Computed values

compound  symmetry  system  functional  density of states within about 0.2 eV of the Fermi level [states/eV per atom]
orthorhombic CdPtSn2O6  Cmmm  at 1.5 GPa  GGA-PBEsol  0.073